DFT results

- ordered Ga0.5Al0.5Sb (R3m, #160), antimony self-interstitial (Sb(i)), at the chemical potential limit most favorable to the defect: r2SCAN+rVV10 with HSE06 band edges formation energy in the +1 charge state with the Fermi level at the valence band maximum 2.97 eV, formation energy in the 0 charge state with the Fermi level at the valence band maximum 3.51 eV, formation energy in the -1 charge state with the Fermi level at the valence band maximum 4.11 eV, formation energy in the -2 charge state with the Fermi level at the valence band maximum 5.88 eV, formation energy in the -3 charge state with the Fermi level at the valence band maximum 6.80 eV
- SnTe5 (C2/m): r2SCAN+rVV10 DOS(EF) (with SOC) 0.23 per eV per atom
- RbLiHfS3 (Cmcm), F on S's site, site 4c at 0 0.95 0.25: r2SCAN with HSE06 band edges (remark: further charges may be stable) (+1/0) thermodynamic transition level above the valence band edge 2.50 eV, (+1/0) thermodynamic transition level below the conduction band edge 0.02 eV
- clinopyroxene zinc metasilicate (C2/c, #15), substitutional chlorine impurity at the oxygen site (ClO), site (0.12, 0.26, 0.13), multiplicity 8, Wyckoff letter f: r2SCAN with HSE06 band edges zero-phonon energy for hole capture at a centre of charge 0 4.80 eV, Franck-Condon shift dFC for capture of a hole by a center of charge 0 1.34 eV, mean phonon energy of the q → q + 1 hole-capture transition with q = 0 55 meV, HR factor S, lower limit (h⁺ capture, charge state 0) 24.3, crossing-point barrier for nonradiative multiphonon hole capture by the center in charge state 0 2.25 eV, emission maximum assuming radiative hole capture by a center of charge 0 3.47 eV
- 2H-stannic sulfide, tin self-interstitial (Sn(i)), at the chemical potential limit most favorable to the defect: r2SCAN+rVV10 with HSE06 band edges (remark: further charges may be stable) formation energy in the +4 charge state with the Fermi level at the valence band maximum -4.16 eV, formation energy in the +3 charge state with the Fermi level at the valence band maximum -3.13 eV, formation energy in the +2 charge state with the Fermi level at the valence band maximum -2.05 eV, formation energy in the 0 charge state with the Fermi level at the valence band maximum 1.85 eV
- MnSeO4·5H2O (P-1, #2), (01-1) face, H (out of OH2) termination above H, O, OH (out of O2H), H, O (out of O2H), O, SeH2, OH (out of OH2) and H, from the bulk band edges: HSE electron affinity (EA) 2.34 eV
- PdBaAs2 (Cmcm, #63), (010) face, As termination above Ba: r²SCAN As surface-atom displacement along the outward normal, referenced to the slab center -0.23 angstrom
- SrRu0.5Mo0.5O3 (Pm-3m, #221), substitutionally disordered alloy: r2SCAN+U average volume per atom 12.4 Å^3/atom
- erbium pyrogermanate (Er$_{2}$Ge$_{2}$O$_{7}$), erbium-on-germanium antisite: DD-RSH-CAM (remark: further charges may be stable; 4f levels left out) (0/-1) thermodynamic transition level above the valence band edge 2.85 eV, (0/-1) thermodynamic transition level below the conduction band edge 4.71 eV
- hexagonal lanthanum(III) oxide, vacancy–strontium defect pair (VLa–SrLa): HSE (remark: the host may rearrange around Sr_La–v_La(-2)) spin magnetic moment in the -2 charge state 0 Bohr magnetons
- InHfCu2 (Fm-3m, #225), neutral missing copper atom (VCu), at the Cu-rich extreme: r²SCAN energy of formation 0.42 eV
- Ag2InBS4 (I-4), Co on In's site: r2SCAN with HSE06 band edges zero-phonon transition energy for electron capture by the q = 0 defect 1.32 eV, E_rel (e⁻ capture at q = 0) 0.13 eV, peak photon energy emitted if electron capture by the 0 charge state is radiative 1.19 eV, PL band width W(300 K) for electron capture by the 0 state 0.19 eV
- Hf3CeO8 (P1, #1), small electron polaron: r²SCAN self-trapping energy EST 0.61 eV, level position below the CBM 1.22 eV, lattice distortion energy 0.61 eV, migration barrier 0.19 eV
- wurtzite aluminium nitride (P6_3mc, #186), yttrium–lithium defect pair (YAl–LiAl): r²SCAN (remark: the host may rearrange around Li_Al–Y_Al(+2)) binding energy of the complex (> 0 is attractive) for Li(Al)^+1 + Y(Al)^+1 ⇌ (Li(Al)-Y(Al))^+2 0.29 eV
- YB3O6 (Ibam), interstitial O: r2SCAN with HSE06 band edges (remark: further charges may be stable) zero-phonon transition energy for electron capture by the q = -1 defect 4.73 eV, E_rel (e⁻ capture at q = -1) 1.70 eV, peak photon energy emitted if electron capture by the -1 charge state is radiative 3.03 eV, PL band width W(300 K) for electron capture by the -1 state 0.98 eV
- Li2ZnSiO4 (Pmn21), (120) surface, ending in Li over O, Zn, half a plane of O and LiO, from the bulk band edges: r²SCAN ionization energy 6.26 eV
- platinous sulfide (P4_2/m, #84), platinum self-interstitial (Pt(i)): r2SCAN with HSE06 band edges (remark: further charges may be stable) (+2/+1) thermodynamic transition level above the valence band edge 0.47 eV, (+2/+1) thermodynamic transition level below the conduction band edge 0.79 eV, (+1/0) thermodynamic transition level above the valence band edge 1.02 eV, (+1/0) thermodynamic transition level below the conduction band edge 0.23 eV
- La0.25Y0.75CoO3 (Pnma, #62), substitutionally disordered alloy: r2SCAN+U enthalpy of formation -2.55 eV/atom
- rhombohedral gallium(III) fluoride, (11-20) face, 2 F termination above F, from the bulk band edges: HSE electron affinity (EA) 5.83 eV
- orthorhombic FeMnP, (001) face, Mn termination above P: r²SCAN E_surf 1.75 J/m2
- ordered Sr0.5Ca0.5Se (R-3m, #166), (10-14) face, SrCaSe2 termination above SrCaSe2, from the bulk band edges: r2SCAN+rVV10 electron affinity (EA) 2.34 eV
- BaHfB2O6 (R-3c, #167): r2SCAN with HSE06 band edges (remark: only lower bounds) Fermi-level limit for hole doping measured upward from the top of the valence band 0.90 eV, n-type doping limit below the CBM 1.36 eV
- MgCa4Si2N6 (Fddd, #70), substitutional neodymium impurity at the calcium site (NdCa), 16g site at (0.12, 0.12, 0.29): r2SCAN with HSE06 band edges (remark: further charges may be stable) non-4f unpaired-electron count for net charge +1 0.00, non-4f unpaired-electron count for net charge 0 1
- SnWO4 (P213), (100) surface, ending in O over O: r²SCAN O surface-atom displacement along the outward normal, referenced to the slab center -0.35 angstrom